With hybrid DFT (HSE06), we obtain for an Al vacancy near the interface of Si₃N₄ deposited on the polar faces of Al₀.₂₅Ga₀.₇₅N (1.4 Å into Al₀.₂₅Ga₀.₇₅N from interface 2, N-face Al₀.₂₅Ga₀.₇₅N (0001̄) / Si₃N₄, 4-fold N coordination) (remark: one site in one model) a net spin moment (charge state +1) of 0.00 μB and a shortest distance across the vacancy, N-N (charge state +1) of 1.24 Å.
With ωB97M-V/SMD//B3LYP-D4, we obtain for Ge-O bond rupture in Ge(OH)₃-OH by H₂O₂ that retains its O-O bond, in aqueous solution (associative attack at 1 molar etchant, with 3 more water molecules included explicitly) (remark: this method missed its lab check) a Gibbs energy barrier at 25 °C (largest rise from the reactants or any minimum reached first) of 55.5 kJ/mol, a log10 of the Eyring rate per bond in s⁻¹ (25 °C, 1 mol/L of etchant) of 3.1 and a log10 of the second-order Eyring rate constant per bond in L mol⁻¹ s⁻¹ (25 °C, dilute limit) of 3.1.
With rev-vdW-DF2, we obtain for the surface reaction CH₃OH* → CH₃* + OH* on the (111) facet of Ir precovered with 1.9 acac nm⁻² (1.61 nm² cell, acac: acetylacetonate) (remark: this method missed its lab check on clean surfaces' barriers; the barrier may be too high, as the path starts above the reactants' lowest state; only an estimate, as no saddle converged; the clean surface's cell may differ in width) an energy of the transition state less that on the clean surface, both relative to the gas of -0.20 eV.
With HISS, we obtain for near-interfacial V_O defect with one S atom added, a-HfO₂ on a-SiO₂ (1.2 Å deep in a-HfO₂, measured from interface 1) (remark: one site in one model; a nearby site is lower; a lower state of another sort isn't counted; a lower structure may be missing; includes a wider rearrangement of the stack; not checked against measurements) a binding energy (positive if bound) relative to a free S atom (charge +2 before and after) of 2.39 eV and a binding energy (positive if bound) relative to a free S atom (Fermi level at mid-gap of amorphous HfO2) of 3.61 eV.
With transition-state theory on r2SCAN+rVV10 with PBEsol's prefactor, we obtain for a Sn monomer on Rh(110) (remark: this method missed its lab check on barriers; the slab's magnetism may be an artefact; the prefactor is assumed, and may be tenfold off) a rate per path of exchange with a surface atom (25 °C) of 0.15 s⁻¹, a rate per path of exchange with a surface atom (100 °C) of 64 s⁻¹, a rate per path of exchange with a surface atom (250 °C) of 62000 s⁻¹ and a rate per path of exchange with a surface atom (400 °C) of 2.8e+06 s⁻¹.
Calculations on the phosphorus–carbon complex (P_Si–C_N) in sinoite (Si₂N₂O) (charge -1, spin 1/2, about C1 symmetry, nucleus: P with 1 C at 1.71 Å, 1 O at 1.74 Å and 2 N at 1.74 to 1.86 Å, part of the defect and with the most spin) with r2SCAN on HSE06 geometries (remark: this charge is never the stable one; the isotropic part lacks core polarization) yield an isotropic ³¹P hyperfine coupling a of 3151 MHz and an axial ³¹P hyperfine coupling b (A∥ = a + 2b) of 129 MHz.
Calculations on substitutional Zn at the B site with an adjacent H adatom in a freestanding h-BN monolayer with rev-vdW-DF2 (remark: depends on the cell's size; not checked against measurements) yield a formation energy when neutral (from hcp Zn, H2 gas and α-B) of 4.96 eV.
With DFT (r2SCAN), we obtain for Nb on W's site next to interstitial H in 2H-WSe2 in P63/mmc (2H polytype, at the measured lattice, charge 0) a Bader charge of Se (mean over 4 atoms 2.4 Å from the defect's centre) of -0.57 e, a Bader charge of W (mean over 2 atoms 2.5 Å from the defect's centre) of 1.17 e, a Bader charge of Se (mean over 2 atoms 3.3 Å from the defect's centre) of -0.51 e, a Bader charge of Se (mean over 2 atoms 3.4 Å from the defect's centre) of -0.60 e, a Bader charge of W (mean over 2 atoms 3.4 Å from the defect's centre) of 1.07 e and a Bader charge of W (mean over 2 atoms 4.2 Å from the defect's centre) of 1.06 e.
With r2SCAN on HSE06 geometries, we obtain for substitutional technetium on the zirconium site (Tc_Zr) in monoclinic ZrO₂ (charge -3, spin 1, about C1 symmetry, nucleus: O with 3 Zr at 2.06 to 2.14 Å, 3.06 Å from the atom with the most spin) (remark: this charge is never the stable one; the ground state is unsure; in a test radical the isotropic part was over 25% off the all-electron value) an isotropic ¹⁷O hyperfine coupling a of -2.78 MHz and an axial ¹⁷O hyperfine coupling b (A∥ = a + 2b) of -0.68 MHz.
With r2SCAN+rVV10, we obtain for BaTiO₃ in the perovskite structure with 1 Sr and 1 Hf substituting for Ba and Ti, respectively, per 8 f.u. (stress-free crystal modeled by one SQS with R3m symmetry, pseudocubic lattice constants a ≤ b ≤ c) (remark: not checked against measurements; the cell is polar, so this may be a frozen ferroelectric's response; includes local shifts around the defects) an ionic polarization from formal charges of 20.4 μC/cm².
Calculations on Ag on Ti's site in tetragonal SrTiO3 in I4/mcm (charge -3, atom: O with 1 Ti at 1.78 Å, 1 Ag at 2.22 Å and 4 Sr at 2.49 to 3.09 Å, 2.2 Å from the defect) with r2SCAN ΔSCF (remark: such values missed their lab check) yield a core-level O 1s binding-energy shift (relative to the same site in the perfect crystal) of -0.27 eV, a core-level O 1s binding-energy shift (relative to the mean over O's sites in the perfect crystal) of -0.28 eV, an initial-state part of the O 1s shift (relative to the same site in the perfect crystal) of -0.24 eV and a final-state (screening) part of the O 1s shift (relative to the same site in the perfect crystal) of -0.03 eV.
Calculations on an O atom (bonded to 1 In and 2 Ga; 1.99 Å from the defect) at interstitial H (charge +1; as a hydroxyl; nearest metals In at 2.6 Å, In at 2.8 Å, In at 2.8 Å, Ga at 3.3 Å and In at 3.6 Å) in indium gallium oxide (amorphous, 2 In per 1 Ga) with DFT (r2SCAN) (remark: not checked against measurements; a learned potential made the glass; without the cell's charged background, about 0.2 eV higher per unit of positive charge; with the core hole its sign may differ) yield an initial-state O 1s binding-energy shift (relative to its element's mean in the defect-free film) of -0.34 eV and an initial-state O 1s binding-energy shift (relative to the same atom without the defect) of -0.07 eV.